First-principles data

* bilayer of α-In2Se3 (fourfold side down) on α-In2Se3 (fourfold side up) midway between AcBbA BcCaB and AcBbA CaAbC stacking, under a normal load of 8 GPa, stacking sequence read from the bottom, uppercase = anion: rev-vdW-DF2 (remark: not checked against measurements; a layer's own planes slip at some shifts, so it may keep its form only by symmetry; the stacking is a saddle in r2SCAN+rVV10 once the layers' own planes may shear; sensitive to the choice of valence shells) energy (enthalpy) relative to AcBbA BcCaB stacking 93.00 meV per unit cell, vertical distance between the nearest atomic planes of adjacent layers 2.453 Å